{"compound": "Ga2BP2As", "space_group": "I-4m2", "method": "PBEsol", "electron effective mass [m_e]": 0.31}